PBEsol on HSE06 geometries run on MgO (magnesium oxide) in Fm3̄m, N-for-O substitution next to a Ga-for-Mg substitution, charge -1, spin 1/2, about C4v symmetry, nucleus: Mg with 6 O at 2.02 to 2.11 Å, 4.24 Å from the atom with the most spin, mean of 4 alike (remark: this charge is never the stable one; the isotropic part lacks core polarization) finished: isotropic ²⁵Mg hyperfine coupling a = -8.49 MHz, axial ²⁵Mg hyperfine coupling b (A∥ = a + 2b) = -0.21 MHz